Calculated properties

AgAuCu2Co2Sn2 [Pmmm, no. 47], 1/1 SL
functional: DFT-HSE06
N(E) within ~0.4 eV of EF: 0.390 states/eV per atom

BaNiSn [C2/m, no. 12]
functional: DFT-r2SCAN
N(E) within ~0.4 eV of EF: 0.570 states/eV per atom

tetragonal ZrAl3
functional: r²SCAN+rVV10
N(E) within ~0.4 eV of EF: 0.251 states/eV per atom

SrMgNi2Si2 [P-3m1]
functional: DFT-HSE06
N(E) within ~0.4 eV of EF: 0.326 states/eV per atom

RuBC [Pmm2, no. 25], 1/1 SL
functional: AM05
N(E) within ~0.4 eV of EF: 0.681 states/eV per atom

NiRuAl3 [Cmme, no. 67], 2/2 SL
functional: DFT-PBEsol
N(E) within ~0.4 eV of EF: 0.388 states/eV per atom

SrAuPb2 [Cmcm, no. 63]
functional: DFT-PBEsol
N(E) within ~0.4 eV of EF: 0.423 states/eV per atom

TiIrRhZn [F-43m, no. 216]
functional: DFT (LDA)
remark: doubtful: the average over energy may be far from the value at the Fermi level itself, and can even change the other way
N(E) within ~0.4 eV of EF: 0.276 states/eV per atom

Cu3FeSe2S2 [P-42m], 2 + 2 superlattice
functional: DFT (LDA)
N(E) within ~0.4 eV of EF: 0.512 states/eV per atom
near-EF spin polarization: 42.10 %
largest on-site spin moment: 2.515 μB
E_MCA (positive: easy axis, negative: easy plane): -0.014 meV atom⁻¹
magnetocrystalline anisotropy energy density (positive for an easy axis): -0.127 MJ/m³
orbital moment m_orb of the most strongly magnetic element: 0.034 μB

Pd2AlCu [P4/mmm, no. 123], 1/1 SL
functional: rev-vdW-DF2
N(E) within ~0.4 eV of EF: 0.212 states/eV per atom

Ca2Sn2AsP [P4mm]
functional: DFT-r2SCAN
N(E) within ~0.4 eV of EF: 0.218 states/eV per atom
shear modulus (VRH average): 29.48 GPa
Young's modulus (Voigt–Reuss–Hill average): 73.68 GPa
elastic stiffness coefficient c11: 84.34 GPa
elastic stiffness coefficient c12: 51.38 GPa
elastic stiffness coefficient c13: 16.56 GPa

YbPdPtPb [P4/mmm], 1 + 1 superlattice
functional: DFT-PBEsol
remark: doubtful: two programs disagree under PBEsol
N(E) within ~0.4 eV of EF: 0.376 states/eV per atom

LiIr2Sn2 [Pmmn]
functional: MN15-L
N(E) within ~0.4 eV of EF: 0.376 states/eV per atom

ScSb [P63/mmc, no. 194]
functional: vdW-DF-cx
N(E) within ~0.4 eV of EF: 0.248 states/eV per atom

VRh [P4/mmm]
functional: DFT (LDA)
N(E) within ~0.4 eV of EF: 1.093 states/eV per atom

FeRuN4 [P2/m, no. 10], 1/1 SL
functional: DFT-HSE06
N(E) within ~0.4 eV of EF: 0.225 states/eV per atom
highest phonon frequency at q = 0 for the cell used in the calculation: 1164 cm⁻¹

MnCoN2 [P-4m2], 4 + 4 superlattice
functional: optB86b-vdW
N(E) within ~0.4 eV of EF: 0.783 states/eV per atom

Ti2GaC [R3m, no. 160]
functional: DFT-r2SCAN
N(E) within ~0.4 eV of EF: 0.372 states/eV per atom

Hf2Pd2Ni2ZnGa [P-4m2, no. 115], 1/1 SL
functional: OFR2
N(E) within ~0.4 eV of EF: 0.594 states/eV per atom

Y3ZnN [Pm-3m, no. 221]
functional: rSCAN
N(E) within ~0.4 eV of EF: 0.729 states/eV per atom

Ce2AgAuGe2 [P3m1, no. 156], 1/1 SL
functional: MVS
N(E) within ~0.4 eV of EF: 0.674 states/eV per atom
near-EF spin polarization: 79.11 %

Fe2RuRhPt2 [P4mm, no. 99], 2/2 SL
functional: DFT-r2SCAN
remark: doubtful
N(E) within ~0.4 eV of EF: 0.929 states/eV per atom
near-EF spin polarization: -8.17 %
largest on-site spin moment: 3.318 μB

Mg2Ag3In [P-3m1, no. 164]
functional: DFT-HSE06
N(E) within ~0.4 eV of EF: 0.193 states/eV per atom

SnAu [P6/mmm], 1 + 1 superlattice
functional: DFT-HSE06
N(E) within ~0.4 eV of EF: 0.400 states/eV per atom

CoNi [P4/nmm], 4 + 4 superlattice
functional: PBEsol+SOC
N(E) within ~0.4 eV of EF: 1.270 states/eV per atom
largest on-site spin moment: 1.624 μB
magnitude of the largest atomic orbital magnetic moment: 0.071 μB
measured: CoNi (Fm-3m): ordered moment 1.8 μB (for Co, neutron diffraction)

SmCoGe [P4/nmm, no. 129]
functional: N12
N(E) within ~0.4 eV of EF: 2.437 states/eV per atom
near-EF spin polarization: 69.59 %
largest on-site spin moment: 5.538 μB

In2Ag3Au3Sb2 [P21/m], 2 + 2 superlattice
functional: DFT-r2SCAN
N(E) within ~0.4 eV of EF: 0.353 states/eV per atom

Mo2CoNi [I4/mmm]
functional: DFT-PBEsol
N(E) within ~0.4 eV of EF: 0.930 states/eV per atom
near-EF spin polarization: 4.12 %
largest on-site spin moment: 0.447 μB
E_MCA (positive: easy axis, negative: easy plane): 0.002 meV atom⁻¹
magnetocrystalline anisotropy energy density (positive for an easy axis): 0.029 MJ/m³
orbital moment m_orb of the most strongly magnetic element: 0.026 μB

SnSiC [I-4m2, no. 119]
functional: vdW-DF2
N(E) within ~0.4 eV of EF: 0.353 states/eV per atom

Sc2Al [P63/mmc, no. 194]
functional: DFT (LDA)
N(E) within ~0.4 eV of EF: 1.129 states/eV per atom

MgCdScN [P2/c, no. 13], 2/2 SL
functional: DFT-r2SCAN
N(E) within ~0.4 eV of EF: 0.585 states/eV per atom

Y2Ag2SiGe [P-6m2], 1 + 1 superlattice
functional: DFT-r2SCAN
N(E) within ~0.4 eV of EF: 0.327 states/eV per atom